First-principles data

W5RuNi2 (space group P-4m2) was studied in DFT (r2SCAN), where its E_f equals 0.11 eV per atom.
potassium hexafluorotantalate (KTaF6) (space group R-3m) was studied in OFR2 (remark: doubtful: it includes the strain energy of another functional's geometry), where its E_f equals -3.15 eV per atom.
La4Pb3 (space group R-3) was studied in PET-MAD-S 1.6 (machine-learned potential), where its E_f equals -0.80 eV per atom. As measured, La4Pb3 (phase not stated) has a formation enthalpy of -489.1 kJ/mol (direct isoperibol calorimetry).
Within r²SCAN+rVV10, Mg2Ga (space group C2/m) (remark: doubtful: it includes the strain energy of another functional's geometry) is found to have an E_f of -0.07 eV per atom. Measurements on Mg2Ga (P-62c) find a formation enthalpy of -35.1 kJ/mol (referred to solid Mg and solid Ga).